Calculated properties

* aqueous Si–O scission in a Si(OH)3-OSi(OH)3 cluster used to model SiO2 (H2O as the attacking species, F⁻ as the assisting anion), 3 further explicit waters, etchant at 1 mol/L, associative path: LC-ωPBE-D3(BJ)/SMD//B3LYP-D4 (remark: this method missed its lab check; in ωB97M-V/SMD it lies below a neighboring minimum, so is no barrier from that side) Gibbs energy of the first transition state relative to the separated reactants (Si-O forms and H transfer, 25 °C) 55.8 kJ/mol
* am-InGaZnO4, Ga atom (bonded to 4 O; 3.44 Å from the defect) at interstitial H (charge -1; as a hydroxyl; nearest metals Zn at 2.5 Å, Zn at 2.6 Å, In at 2.6 Å, In at 2.8 Å and Ga at 2.9 Å): HSE06 on r²SCAN geometries (remark: such values missed their lab check; a learned potential made the glass; metals trap two of the electrons, and in HSE06 such forms are almost never as stable as charge +1; includes a lasting rearrangement of the glass) quadrupole coupling C_Q of ⁷¹Ga -14.5 MHz
* substitutional F on the O site in amorphous Ga-Zn-O (Ga:Zn = 2:1), at an O site originally bonded to Ga at 1.87 Å, Ga at 1.90 Å, Ga at 1.94 Å: HSE06 (relaxed in HSE06) (remark: a learned potential made the glass; not checked against measurements; one site in one model) transition level below conduction band (+1/-1) 0.16 eV
* clean monoclinic HfO2(-111) slab, surface Hf atom (bonded to 6 O, and to Cl of the adsorbate; 1.4 Å below the adsorbate-free surface's top heavy atom) beside intact adsorbed SiMe3Cl, coverage 0.76 per nm²: r²SCAN+rVV10 (remark: at best metastable, as a reacted form is lower) shortest bond length Hf-O 2.05 Å, longest bond length Hf-O 2.15 Å, bond length Hf-Cl (to the adsorbate) 2.95 Å
* short-circuited SrRuO3/PbTiO3/SrRuO3 (001) capacitor with a tetragonal P4mm film and SrO-terminated electrodes, 25 cation planes thick, ending in TiO2, cubic perovskite SrRuO3 strained to fit the film, abrupt single-domain model: r²SCAN+rVV10 (remark: not checked against measurements) out-of-plane strain in the film's middle (relative to the bulk at the same in-plane lattice) -3.2 %, mean out-of-plane polar cation-anion offset in the bulk 0.41 Å
* C at the Σ11 symmetric tilt grain boundary of bcc Mo with boundary plane (113) and tilt axis [1-10], one solute atom per 0.99 nm²: r²SCAN (remark: this method missed its lab check) segregation energy from an interstitial site in bulk Mo (negative if bound) (most stable site) -3.07 eV
* amorphous SiO2 surface with an OH density of 4.1 nm⁻², reaction O-H* + Zr(NMe2)4 → O-Zr(NMe2)3* + HNMe2 (with further changes of bonds; Zr(NMe2)4 = tetrakis(dimethylamido)zirconium), 1.45 nm² cell, gas at 10 Pa: transition-state theory on ωB97M-V//r²SCAN+rVV10 (remark: not checked against measurements; an upper limit; one patch of a glass that a learned potential made; other bonds change too; the slab has a lower form) Arrhenius activation energy of desorption of the gaseous product (250 °C) 1.18 eV, log10 of the rate constant of desorption of the gaseous product in s⁻¹ (250 °C) 6.0
* gas-phase dissociative ionization e⁻ + ZnMe2(OMe2) → ZnMe2⁺ + Me2O + 2 e⁻: r²SCAN-D4//ωB97X-D3(BJ) (remark: not checked against measurements) thermochemical threshold energy at 0 K 9.00 eV
* 4H-silicon carbide, interstitial copper (Cu_i), 4H polytype, charge +1, atom: Si with 4 C at 1.85 to 1.99 Å and 1 Cu at 2.30 Å, 2.3 Å from the defect: HSE06 ΔSCF on r²SCAN geometries (remark: such values missed their lab check; the frozen core may make Si's shifts 10 to 20% too large) core-level Si 2p binding-energy shift (relative to the same site in the perfect crystal) 0.71 eV, core-level Si 2p binding-energy shift (relative to the mean over Si's sites in the perfect crystal) 0.69 eV
* CF2 adsorbed on fluorinated rutile TiO2(110) with 5.2 terminal and 5.2 bridging F per nm², coverage 0.87 per nm², reacted: CF4 (with F2 from the surface, unbound): RPBE-D3//r²SCAN+rVV10 (remark: not checked against measurements; electrons probably enter the slab's conduction band, so it's sensitive to the cell and method; depends on the slab's thickness; the surface is metastable, as it has a lower form; other products may be lower) reactive adsorption energy from the gas (negative if exothermic) -1.43 eV
* two-atom system of uncharged He and Ga in free space, lowest electronic state found, relative to the separate atoms: scalar-relativistic r²SCAN (remark: not checked against measurements) interaction energy (0.07 Å apart) 7600.3 eV, interaction energy (0.1 Å apart) 4461.0 eV, interaction energy (0.125 Å apart) 3120.1 eV, interaction energy (0.15 Å apart) 2281.3 eV, interaction energy (0.2 Å apart) 1313.2 eV, interaction energy (0.25 Å apart) 806.7 eV
* gas-phase reaction SnMe3(OtBu) → SnMe2(OtBu) + Me: a collision-limit estimate on CCSD(T)//PBE0-D3(BJ) (remark: not checked against measurements) log10 of an upper bound on the high-pressure rate constant in s⁻¹ (200 °C) -13.5, log10 of an upper bound on the high-pressure rate constant in s⁻¹ (300 °C) -7.9, log10 of an upper bound on the high-pressure rate constant in s⁻¹ (400 °C) -4.0
* (2×1)-reconstructed Si(100) surface with each dimer atom capped by one H, O atom (in C2HF3O2; bonded to H and C) of reacted CF3COOH (inserted into a surface Si-Si bond), coverage 0.85 per nm²: PBEsol ΔSCF on r²SCAN+rVV10 geometries (remark: not checked against measurements; other products may be lower) core-level O 1s binding-energy shift (relative to O bonded to H and C in gaseous CF3COOH) -3.35 eV
* reaction cyclo[CH2CH2CH2CH2CHCH]* → cyclo[CH2CH2CH2CHCHCH]* + H* on Al-terminated γ-TiAl(110): optB88-vdW//rev-vdW-DF2 (remark: the same calculation in rev-vdW-DF2 missed its lab check) activation barrier from the adsorbed reactant 1.23 eV, energy of the transition state relative to the gas-phase reactant 0.58 eV
* decomposition of adsorbed CCCC to adsorbed CCC and adsorbed atomic carbon on Si-terminated TaSi2(10-12): harmonic transition-state theory on optB88-vdW//rev-vdW-DF2 (remark: the same calculation in rev-vdW-DF2 missed its lab check on barriers; the surface itself rearranges; a lower minimum than the products' lies just after the saddle) log10 of the backward rate constant in s⁻¹ (300 °C, per site at unit coverages) 2.5
* one Au atom on a substrate-free 1H-WSe2 single layer with an isolated Se vacancy in the upper atomic plane of Se: RPBE on r²SCAN+rVV10 geometries (remark: the same calculation in r2SCAN+rVV10 missed its lab check) binding energy (at its deepest site, against the free atom, positive if bound) 1.79 eV, energy relative to the free atom (at the transition state for passing through) 3.56 eV, energy relative to an adatom on the pristine sheet (at its deepest site) -1.53 eV, energy relative to an adatom on the pristine sheet (at the transition state for passing through) 3.81 eV